With r2SCAN meta-GGA, we obtain for Ca_Ti in cubic Laves phase Cr2Ti (substituted fraction x = 1/8) a substitution energy of 4.22 eV.
With DFT (PBEsol), we obtain for Ga substituting for Si (3-fold site) in Ba2Si (P31m) (1 in 9) a substitution energy of 0.52 eV.
Calculations on the (100) surface of SrPdIn4 (P21/m) (8.8 Å film) with DFT (PBEsol) yield a work function of 3.43 eV.
With r2SCAN meta-GGA, we obtain for a neutral B interstitial in Zr6C5 (C2/m) (33-atom cell) a largest shift of a host atom of 0.062 Å.
Calculations on Rb2GeClI2Br (Immm) with DFT (PBEsol) yield a volume of 36.5 Å³/atom.
With HSE06 hybrid DFT, we obtain for Na2CaZn2O4 (C2/m) a theoretical widest gap near the Fermi level of 3.405 eV and a theoretical gap between filled and empty levels of 3.405 eV.
With HSE06 hybrid DFT, we obtain for the (001) surface of AgLaCaTe3 (P21/m) (t_film = 9.5 Å) (remark: doubtful: it includes the strain energy of another functional's geometry) a surface energy of 0.21 J/m2.
Calculations on CrIn2Se4 (Imma) with DFT (PBEsol) yield a formation energy of -0.45 eV/atom.
With r2SCAN meta-GGA, we obtain for Al5ZnCo4 (P4/mmm) a lattice constant a of 2.835 Å, a lattice constant c of 14.81 Å, a density of 6.084 g/cm³, a mean distance to the nearest neighbour of 2.458 Å and a shortest distance between two atoms of 2.410 Å.
Calculations on a 2D slab of Sb2SeTe2 (P21/m) (1-layer) with PET-MAD-S 1.6+D3(BJ) (machine-learned potential) yield a cleavage energy of 0.33 J/m2.
With DFT (PBEsol), we obtain for the (110) surface of Cu2HfSc3 (P4/mmm) (t_film = 6.8 Å) a surface energy of 1.51 J/m2.
With SOGGA, we obtain for the (11-20) surface of HgCdO2 (R-3m) (t_film = 3.5 Å) a theoretical smallest direct gap of 2.090 eV.
With DFT (PBEsol), we obtain for Pt2YMg (Fm-3m) an elastic constant C44 of 35.95 GPa, a Poisson's ratio (Hill average) of 0.410, a longitudinal speed of sound in a polycrystal of 3.651 km/s, a transverse speed of sound in a polycrystal of 1.426 km/s and an elastic Debye temperature of 182.6 K.
Calculations on AgCd2GaSe4 (I-42m) with r2SCAN meta-GGA yield a lattice constant a of 6.084 Å and a lattice constant c of 11.60 Å.
Calculations on the (100) surface of Cu2Sb-type manganese aluminum germanide (P4/nmm) (t_film = 5.8 Å) with DFT (PBEsol) yield a work function of 4.64 eV.
Calculations on Pt_Rh in RhBiF6 (R-3) (substituted fraction x = 1/4) with mBEEF (remark: doubtful: it includes the strain energy of another functional's geometry) yield a substitution energy of 2.85 eV.